Calculations on a (112̄0) slab of Sr-Pt-Zn compound SrPtZn (space group P6̄m2) (6.5 Å film) with HSE12s+SOC yield a D(E) averaged from about 0.2 eV below to about 0.2 eV above EF of 0.365 states/eV per atom.

With DFT (LDA), we obtain for the (110) surface of LiMgPdSn (space group F-43m) (6.8 Å film) a D(E) averaged from about 0.2 eV below to about 0.2 eV above EF of 0.407 states/eV per atom.

Calculations on the (110) surface of B2 ScZn (space group Pm-3m) (11.7 Å film) with DFT (LDA) yield a D(E) averaged from about 0.2 eV below to about 0.2 eV above EF of 1.031 states/eV per atom.

With DFT-PBEsol, we obtain for a (001)-oriented film of Au-Ga-Al compound Au₃Ga₂Al (about 10 Å thick ({001} on the underlying tetragonal axes), with Ag for the outermost Au) a D(E) averaged from about 0.2 eV below to about 0.2 eV above EF of 0.232 states/eV per atom.

With r²SCAN+SOC, we obtain for a (101̄0) slab of La-Sc compound La₂Sc (space group R32) (5.3 Å film) a D(E) averaged from about 0.2 eV below to about 0.2 eV above EF of 1.463 states/eV per atom.

Calculations on a (100) slab of Co-Ga compound CoGa₂ (space group I4/mmm) (4.0 Å film) with WC (remark: doubtful) yield a D(E) averaged from about 0.2 eV below to about 0.2 eV above EF of 0.730 states/eV per atom.

Calculations on a (100) slab of La-Bi compound La₃Bi₇ (space group Cmmm) (9.7 Å film) with DFT-PBEsol yield a D(E) averaged from about 0.2 eV below to about 0.2 eV above EF of 0.536 states/eV per atom.

With DFT-r2SCAN, we obtain for a (110) slab of Mg-Zr-Co compound MgZrCo (space group Cmcm) (12.4 Å film) a D(E) averaged from about 0.2 eV below to about 0.2 eV above EF of 0.751 states/eV per atom.

Calculations on a (110) slab of Mg-Au-Ag compound Mg₂AuAg (space group Fm3̄m) (11.5 Å film) with HSEsol yield a D(E) averaged from about 0.2 eV below to about 0.2 eV above EF of 0.317 states/eV per atom.

With DFT-PBEsol, we obtain for the (010) surface of Ir5Pt (space group Cmmm) (11.6 Å film) (remark: doubtful) a D(E) averaged from about 0.2 eV below to about 0.2 eV above EF of 1.232 states/eV per atom.

Calculations on the (10-10) surface of RhNiP (space group P-62m) (20.4 Å film) with DFT-HSE06 yield a D(E) averaged from about 0.2 eV below to about 0.2 eV above EF of 0.287 states/eV per atom.

Calculations on a (110) slab of Co-Ni compound Co₄Ni (space group I4/m) (3.9 Å film) with vdW-DF-C09 yield a D(E) averaged from about 0.2 eV below to about 0.2 eV above EF of 1.288 states/eV per atom, a spin polarisation of the electronic states near the Fermi level of -74.49 % and a highest spin magnetic moment among all atomic sites of 1.942 μ_B.